Si2BP (I-42d) was studied in r2SCAN, where its one-dimensional r.m.s. amplitude of vibration of silicon atoms at 0 K equals 0.045 Å, its one-dimensional r.m.s. amplitude of vibration of boron atoms at 0 K equals 0.054 Å and its one-dimensional r.m.s. amplitude of vibration of phosphorus atoms at 0 K equals 0.043 Å.